Calculated properties

* MgPbZn2Te4 [P-4m2]: r²SCAN volume 34 Å³/atom
* AlPS4 [P-42c], (001)-plane biaxial strain: +2%: PET-MAD-S 1.6+D3(BJ) (machine-learned potential) lowest optical phonon at the zone centre (negative if imaginary) 67.11 cm⁻¹